Calculated properties

Sn2(AsO4)(PO4)(OH)2·2H2O [P-1] / G₀W₀@r²SCAN, before the exciton / calculated band gap by G0W0, before the exciton: 6.53 eV
Li2CaOS [P63/mmc] / G₀W₀@r²SCAN, before the exciton / calculated band gap by G0W0, before the exciton: 5.95 eV